First-principles data

| Crystal | Case | Functional | Remark | Result |
|---|---|---|---|---|
| elementary step CH2C(CH)OH* + * → CH2C(CH)O* + H* on Cu(111) | - | rev-vdW-DF2 | - | O–H distance in the transition state, breaking bond 1.50 Å; imaginary frequency of the transition state (magnitude, rigid slab) 1084 cm^-1; net Bader charge of the adsorbate at the transition state -0.81 e; zero-point energy correction to the forward activation energy -0.22 eV |
| surface step H2O* + F* → HF* + OH* on the (111) face of molybdenum | - | rev-vdW-DF2 | - | O–H distance in the transition state, breaking bond 2.15 Å; TS H···F distance (bond formation) 0.96 Å; imaginary frequency of the transition state (magnitude, rigid slab) 347 cm^-1; net Bader charge of the adsorbate at the transition state -0.70 e; zero-point energy correction to the forward activation energy -0.04 eV |
| the reaction CH3CHOH* → CH3CHO* + H* on Ir(111) | - | rev-vdW-DF2 | - | O–H distance in the transition state, breaking bond 1.43 Å; imaginary frequency of the transition state (magnitude, rigid slab) 1030 cm^-1; net Bader charge of the adsorbate at the transition state -0.19 e; zero-point energy correction to the forward activation energy -0.19 eV |
| elementary step COOH* → CO2* + H* on the Ru/Si-terminated (110) surface of RuSi in the CsCl structure type | - | rev-vdW-DF2 | - | O–H distance in the transition state, breaking bond 1.43 Å; imaginary frequency of the transition state (magnitude, rigid slab) 1278 cm^-1; net Bader charge of the adsorbate at the transition state -0.89 e; zero-point energy correction to the forward activation energy -0.22 eV |
| H loss from Mo(OH)Cl4* to give MoOCl4* and H* on the Si-terminated (10-11) facet of hexagonal-phase MoSi2 | - | rev-vdW-DF2 | the surface itself rearranges | O–H distance in the transition state, breaking bond 1.28 Å; imaginary frequency of the transition state (magnitude, rigid slab) 1287 cm^-1; net Bader charge of the adsorbate at the transition state -2.45 e; zero-point energy correction to the forward activation energy -0.18 eV |
| elementary step COH* + * → CO* + H* on Rh(111) | - | rev-vdW-DF2 | - | O–H distance in the transition state, breaking bond 1.34 Å; imaginary frequency of the transition state (magnitude, rigid slab) 1600 cm^-1; net Bader charge of the adsorbate at the transition state -0.21 e; zero-point energy correction to the forward activation energy -0.17 eV |
| the reaction COH* → CO* + H* on Ni/Si-terminated NiSi(111) | - | rev-vdW-DF2 | - | O–H distance in the transition state, breaking bond 1.33 Å; imaginary frequency of the transition state (magnitude, rigid slab) 1320 cm^-1; net Bader charge of the adsorbate at the transition state -2.03 e; zero-point energy correction to the forward activation energy -0.15 eV |
| reaction H2O* + O* → 2 OH* on Si-terminated C49-TiSi2(021) (axes a < c < b) | - | rev-vdW-DF2 | - | O–H distance in the transition state, breaking bond 1.13 Å; TS H···O distance (bond formation) 1.36 Å; imaginary frequency of the transition state (magnitude, rigid slab) 315 cm^-1; net Bader charge of the adsorbate at the transition state -1.54 e; zero-point energy correction to the forward activation energy -0.09 eV |
| surface decomposition of COOH* to CO2* + H* on the Si termination of TaSi2(10-12) | - | rev-vdW-DF2 | - | O–H distance in the transition state, breaking bond 1.45 Å; imaginary frequency of the transition state (magnitude, rigid slab) 1126 cm^-1; net Bader charge of the adsorbate at the transition state -1.40 e; zero-point energy correction to the forward activation energy -0.19 eV |
| the reaction MoO(OH)Cl2* → MoO2Cl2* + H* on Si-terminated Mo5Si3(110) | - | rev-vdW-DF2 | a lower path, on which other bonds change too, may exist; the barrier may be far too high, as the path may not begin at the reactant's lowest pose | O–H distance in the transition state, breaking bond 1.34 Å; imaginary frequency of the transition state (magnitude, rigid slab) 1368 cm^-1; net Bader charge of the adsorbate at the transition state -2.41 e; zero-point energy correction to the forward activation energy -0.19 eV |
| surface reaction H2O(ads) + O(ads) → 2 OH(ads) on Pt(111) | - | rev-vdW-DF2 | - | O–H distance in the transition state, breaking bond 1.18 Å; TS H···O distance (bond formation) 1.24 Å; imaginary frequency of the transition state (magnitude, rigid slab) 647 cm^-1; net Bader charge of the adsorbate at the transition state -0.67 e; zero-point energy correction to the forward activation energy -0.08 eV |
| the reaction COOH* → CO2* + H* on Ni-terminated δ-Ni2Si(100) (axes b < a < c) | - | rev-vdW-DF2 | - | O–H distance in the transition state, breaking bond 1.39 Å; imaginary frequency of the transition state (magnitude, rigid slab) 1223 cm^-1; net Bader charge of the adsorbate at the transition state -0.35 e; zero-point energy correction to the forward activation energy -0.21 eV |
| elementary step CH2OH* + * → HCHO* + H* on Ru(0001) | - | rev-vdW-DF2 | - | O–H distance in the transition state, breaking bond 1.39 Å; imaginary frequency of the transition state (magnitude, rigid slab) 1272 cm^-1; net Bader charge of the adsorbate at the transition state -0.46 e; zero-point energy correction to the forward activation energy -0.24 eV |
| H2O* → OH* + H* on Al/Rh-terminated RhAl(110) | - | rev-vdW-DF2 | - | O–H distance in the transition state, breaking bond 1.39 Å; imaginary frequency of the transition state (magnitude, rigid slab) 992 cm^-1; net Bader charge of the adsorbate at the transition state -0.49 e; zero-point energy correction to the forward activation energy -0.18 eV |
| H2O* → OH* + H* on Si-terminated CoSi2(111) with 16.1 Si/nm² preadsorbed | A = 1.12 nm² | rev-vdW-DF2 | - | O–H distance in the transition state, breaking bond 1.27 Å; imaginary frequency of the transition state (magnitude, rigid slab) 1224 cm^-1; net Bader charge of the adsorbate at the transition state -0.41 e; zero-point energy correction to the forward activation energy -0.11 eV |
| surface reaction OH_ads → H_ads + O_ads on the Si termination of PtSi(011) (cell parameters b < a < c) | - | rev-vdW-DF2 | - | O–H distance in the transition state, breaking bond 1.67 Å; imaginary frequency of the transition state (magnitude, rigid slab) 473 cm^-1; net Bader charge of the adsorbate at the transition state -1.16 e; zero-point energy correction to the forward activation energy -0.14 eV |